Crystal; Space group; Case; Theory; Remark; Formation energy [eV]
triclinic Mo2AsS2; P-1, No. 2; neutral antisite S on the As sublattice (S_As), 30-atom simulation cell, with respect to the elemental phases; BEEF-vdW; doubtful: it includes the strain energy of another functional's geometry; -0.7
Rb2CaZn2S4; C2/m; neutral S vacancy (3-fold site), 36-atom cell, from the pure elements; DFT (PBEsol); -; 3.2
triclinic ordered Cd0.5Hg0.25Zn0.25S; P1, No. 1; neutral Cd vacancy (V_Cd) (site 2 of 2), 32-atom simulation cell, with respect to the elemental phases; SevenNet-0 (machine-learned potential); -; 3.1
rhombohedral TlAsTe2; R3m, No. 160; neutral Tl vacancy (V_Tl), 28-atom simulation cell, with respect to the elemental phases; r²SCAN+SOC; doubtful: it includes the strain energy of another functional's geometry; 0.7